{"compound": "orthorhombic In5Bi3", "space_group": "Cmmm", "method": "r2SCAN+rVV10", "absorptive part of the interband relative permittivity at 3 eV": 8.3, "absorptive part of the interband relative permittivity at 5 eV": 2.4}
{"compound": "monoclinic Cu8Ga3", "space_group": "C2/m", "method": "DFT-r2SCAN", "copper 3d occupation number per atom": 9.7, "normalized first moment of the occupied Cu 3d projected density of states about E_F [eV]": -3.46, "gallium 4s occupation number per atom": 1.3, "normalized first moment of the occupied Ga 4s projected density of states about E_F [eV]": -7.28, "gallium 4p occupation number per atom": 2.8, "normalized first moment of the occupied Ga 4p projected density of states about E_F [eV]": -4.14}